Computed values

formula, symmetry, system, theory, tensile surface stress averaged over directions [N/m]
FeHC5O4(11-1), C2/m, "outermost layer O, subsurface FeHC", r2SCAN, -0.5
Zr2Fe3Si(10-12), P6_3/mmc, "outermost layer Zr, subsurface 2 Fe, Zr and Fe", r2SCAN, 1.6